First-principles data

Q: What does PBEsol give for the (110) facet of As3GaIn2 (C2221, orthorhombic) (11.3 Å thick film)?
A: The mean distance to the nearest neighbour is 2.575 Å, the distance between the film's outermost nuclei is 9.934 Å and the shortest distance between two atoms is 2.473 Å.

Task: estimate the HSE06 result for the (001) facet of α-NaO3V (11.1 Å thick film).
Answer: mean distance to the nearest neighbour 1.796 Å, distance between the film's outermost nuclei 9.863 Å and shortest distance between two atoms 1.606 Å

Task: estimate the PBEsol result for a thin (100)-oriented layer of CaIrSn (approximately 11 Å thick, indexed in the ordered unit cell, with Mg on the outermost Ca sites).
Answer: mean distance to the nearest neighbour 2.688 Å, height between the outermost atoms 9.409 Å and distance from a replaced site to the nearest atom of the rest of the film 2.736 Å

Q: What does r2SCAN give for the (100) facet of AlPt5Zn2 (Pbam, orthorhombic) (8.1 Å thick film)?
A: The mean distance to the nearest neighbour is 2.552 Å, the distance between the film's outermost nuclei is 7.037 Å and the shortest distance between two atoms is 2.456 Å.

Task: estimate the r2SCAN result for the (001) facet of Ru4ScSn6 (I-42m, tetragonal) (14.6 Å thick film).
Answer: mean distance to the nearest neighbour 2.656 Å, distance between the film's outermost nuclei 13.84 Å and shortest distance between two atoms 2.562 Å

Q: What does r2SCAN give for the (001) surface of Cu4MnSe4 (I-42m) (11.1 Å film)?
A: The mean distance to the nearest neighbour is 2.371 Å, the distance between the film's outermost nuclei is 10.57 Å and the shortest distance between two atoms is 2.276 Å.

Q: What does HSE06 give for the (010) facet of double perovskite La2LiO6Sb (5.7 Å thick film)?
A: The mean distance to the nearest neighbour is 2.005 Å, the distance between the film's outermost nuclei is 5.045 Å and the shortest distance between two atoms is 1.915 Å.

Task: estimate the r2SCAN result for the (11-20) facet of AuFeO6Sr2 (R-3, rhombohedral) (5.6 Å thick film) (remark: not the ground state).
Answer: mean distance to the nearest neighbour 1.943 Å, distance between the film's outermost nuclei 5.013 Å and shortest distance between two atoms 1.704 Å

Task: estimate the HSE06 result for the (010) surface of SrNiF4 (Cmc21) (7.2 Å film) (remark: not the ground state).
Answer: mean distance to the nearest neighbour 2.062 Å, distance between the film's outermost nuclei 5.784 Å and shortest distance between two atoms 1.954 Å

Q: What does r2SCAN give for the (101) facet of AgSn4 (P4/nbm, tetragonal) (8.8 Å thick film)?
A: The mean distance to the nearest neighbour is 2.816 Å, the distance between the film's outermost nuclei is 6.922 Å and the shortest distance between two atoms is 2.763 Å.

Q: What does PBEsol give for the (110) facet of Co4Ga5Mn (P4/mmm, tetragonal) (7.9 Å thick film)?
A: The mean distance to the nearest neighbour is 2.430 Å, the distance between the film's outermost nuclei is 6.404 Å and the shortest distance between two atoms is 2.378 Å.

Q: What does PBEsol give for the (11-20) facet of HgSnYb (P63mc, hexagonal) (7.2 Å thick film)?
A: The mean distance to the nearest neighbour is 2.975 Å, the distance between the film's outermost nuclei is 5.400 Å and the shortest distance between two atoms is 2.875 Å.